Calculated properties

CCSD(T)//ωB97X-D3(BJ) run on gas-phase ion-pair formation e⁻ + SnMe2Et → SnMeEt⁺ + CH3⁻ + e⁻ (remark: not checked against measurements) finished: thermochemical threshold energy at 0 K = 9.20 eV
r²SCAN run on Σ9 (111)/(-1-15)[1-10] asymmetric tilt grain boundary in rock-salt MgO (remark: not checked against measurements) finished: work of separation to the crystal's plain, relaxed faces = 5.91 J/m², work of cleaving the perfect crystal on the boundary's planes = 8.32 J/m²
HSE06 on r²SCAN geometries run on a-InGaZnO4 (cooling rate 270 K/ps), O atom (bonded to 2 In and 2 Zn; 3.37 Å from the defect) at an O vacancy holding one H (charge +1; as H on metal; the missing O was bonded to 2 In and 1 Zn; nearest metals Zn at 1.9 Å, In at 2.1 Å, In at 2.3 Å, Ga at 3.2 Å and Ga at 3.3 Å) (remark: such values missed their lab check; a learned potential made the glass) finished: quadrupole coupling C_Q of ¹⁷O = 3.09 MHz
GGA-PBEsol run on Gd-doped polar orthorhombic Hf0.5Zr0.5O2 (Pca2₁) with Gd on 6.25% of cation sites and charge-compensating vacancies on 1.56% of O sites, epitaxially strained to the (111) plane of the polar phase at 0% biaxial strain, in its own lowest-energy orientation, single Hf15Zr15Gd2O63 SQS (remark: not checked against measurements) finished: shortest edge of the pseudocubic cell = 5.056 Å, middle edge of the pseudocubic cell = 5.094 Å, longest edge of the pseudocubic cell = 5.253 Å
transition-state theory on HSE06-D3(BJ)//r²SCAN+rVV10 run on Si(001)-(2×1)-H surface, reaction GeH4(g) + H* → GeH3* + H2(g) (exchange with a surface group; the molecule's Ge atom gives one of its own H atoms to the leaving group, and takes the surface's) at a surface Ge atom next to Si, surface cell area 2.36 nm² (remark: not checked against measurements) finished: log10 of the rate of crossing the barrier in s⁻¹ (from the gas at 1 Torr, per free site, 400 °C) = -9.1, log10 of the rate of crossing the barrier in s⁻¹ (from the gas at 1 Torr, per free site, 600 °C) = -5.8, log10 of the rate of crossing the barrier in s⁻¹ (from the gas at 1 Torr, per free site, 800 °C) = -3.7, log10 of the rate of crossing the barrier in s⁻¹ (from the gas at 1 Torr, per free site, 1000 °C) = -2.2, log10 of the rate constant of crossing the barrier in s⁻¹ (from the adsorbed state, 400 °C) = -2.0, log10 of the rate constant of crossing the barrier in s⁻¹ (from the adsorbed state, 600 °C) = 1.6
ωB97M-V//ωB97X-D3(BJ) run on the gas-phase dissociative electron attachment e⁻ + InCl2(OH2) → InCl(OH2) + Cl⁻ (remark: not checked against measurements) finished: thermochemical threshold energy at 0 K = -1.45 eV
scalar-relativistic r²SCAN run on aluminum–chlorine neutral-atom pair in isolation, lowest state identified, spin-unrestricted SCF finished: expectation value of S² (0.9 Å apart) = 0.00, expectation value of S² (1 Å apart) = 0.00, expectation value of S² (1.1 Å apart) = 0.00, expectation value of S² (1.2 Å apart) = 0.00, expectation value of S² (1.3 Å apart) = 0.00, expectation value of S² (1.4 Å apart) = 0.00
rev-vdW-DF2 run on cyclo[CCHCHCHCHCH] adsorbed on Mo/N-terminated β-Mo2N(001) (remark: this method missed its lab check) finished: formation energy (against CH4(g) and H2(g)) = 4.75 eV